dimerized Si(100)-(2×1) with one terminal Si-H bond per dimer atom, etch step (*O)(*Si)(*SiH)SiH + HCl(g) → (*O)(*SiH)SiHCl + *SiH (HCl breaking the Si-Si back bond; O inserted in one of its back bonds), in-plane cell area of 1.18 nm² by transition-state theory on HSE06-D3(BJ)//r²SCAN+rVV10 with a ωB97M-V cluster correction (remark: r2SCAN+rVV10 missed its lab check on barriers) -> log base 10 of the number of barrier crossings per second per open site from the gas at 25 °C and 1 Torr -20.9, log base 10 of the number of barrier crossings per second per open site from the gas at 250 °C and 1 Torr -10.7, log base 10 of the number of barrier crossings per second per open site from the gas at 600 °C and 1 Torr -5.2, log10 k (k in s⁻¹, reaction from the adsorbed state, 25 °C) -14.4, log10 k (k in s⁻¹, reaction from the adsorbed state, 250 °C) -3.2
OH-terminated α-quartz SiO2(0001) (geminal silanols, 9.7 OH/nm²), etch step (*O)2SiF2 + CF4(g) → (*O)SiF3 + *OCF3 (CF4 breaking the Si-O back bond), in-plane cell area of 1.44 nm² by transition-state theory on r²SCAN+rVV10 (remark: this method missed its lab check on barriers; a lower path may exist) -> log base 10 of the number of barrier crossings per second per open site from the gas at 25 °C and 1 Torr -67.1, log base 10 of the number of barrier crossings per second per open site from the gas at 250 °C and 1 Torr -37.9, log base 10 of the number of barrier crossings per second per open site from the gas at 600 °C and 1 Torr -22.2, log10 k (k in s⁻¹, reaction from the adsorbed state, 25 °C) -60.2, log10 k (k in s⁻¹, reaction from the adsorbed state, 250 °C) -29.9
Si0.5Ge0.5(100)-(2×1), with one F on each dimer atom, etch step (*Si)2(*SiF)GeF + HF(g) → (*Si)2GeF2 + *SiHF (HF breaking the Ge-Si dimer bond), initial bond lengths at one Ge site: Ge–F 1.74 Å, Ge–Si 2.40, 2.41, 2.46 Å, cell area 1.22 nm² by transition-state theory on HSE06-D3(BJ)//r²SCAN+rVV10 (remark: r2SCAN+rVV10 missed its lab check on barriers; one random arrangement of the alloy) -> log10 of the rate in s⁻¹ at which a free site reacts over the barrier with the gas at 1 Torr, 25 °C -17.9, log10 of the rate in s⁻¹ at which a free site reacts over the barrier with the gas at 1 Torr, 250 °C -8.9, log10 of the rate in s⁻¹ at which a free site reacts over the barrier with the gas at 1 Torr, 600 °C -4.0, log10 of the surface reaction rate constant in s⁻¹ at 25 °C, from the adsorbed state -12.6, log10 of the surface reaction rate constant in s⁻¹ at 250 °C, from the adsorbed state -1.6, log10 of the surface reaction rate constant in s⁻¹ at 600 °C, from the adsorbed state 4.2